{"formula": "GaSb", "sg": "F-43m", "case": "perfect screw dislocation, Burgers vector 1/2⟨110⟩, line along ⟨110⟩, core structure: shuffle set, in the middle of a six-membered ring, dipole array with cores 21 Å apart", "xc": "r2SCAN", "remark": "not checked against measurements", "shortest Ga-Sb bond (at the core) [Å]": 2.58, "longest Ga-Sb bond (at the core) [Å]": 2.89}